Simulation summary

Formula & System & Theory & Remark & Result \\
\hline
aluminum at the Σ3 (110) twist boundary in body-centered cubic molybdenum & one solute atom per 0.84 nm² & PBEsol & only its sign in r2SCAN was checked against measurements & Rice-Wang change in the work of separation per solute atom (negative if embrittling) (solute at its most stable site on either fracture surface) -0.84 eV \\
Si at the coincidence interface of Mo(110) with β-Si3N4(0001) & one solute atom per 1.05 nm², matched at 15:2 surface cells, rotated by 19.5°, Si3N4 strained by 3.6% and 1.5% & RPBE & the same calculation in r2SCAN missed its lab check; an idealized interface, with no sites tried inside the Si3N4; the fracture surfaces are metastable & Rice-Wang change in the work of separation per solute atom (negative if embrittling) (solute on the Mo fracture surface) -0.44 eV \\
Si at the coincidence interface of Mo(001) with TiN(001) & one solute atom per 0.79 nm², matched at 8:9 surface cells, rotated by 45°, TiN strained by -0.7% and -0.7% & r2SCAN & this method missed its lab check; an idealized interface, with no sites tried inside the TiN & Rice-Wang change in the work of separation per solute atom (negative if embrittling) (solute on the Mo fracture surface) -0.09 eV; change in the work of separation per area (solute on the Mo fracture surface) -0.02 J/m² \\
nitrogen impurity at the CSL Σ9 (221)[1$\bar{1}$0] symmetric tilt boundary in fcc iridium & one solute atom per 0.89 nm² & r2SCAN & only its sign was checked against measurements & Rice-Wang change in the work of separation per solute atom (negative if embrittling) (solute left where the cleavage finds it) -2.02 eV; change in the work of separation per area (solute left where the cleavage finds it) -0.36 J/m² \\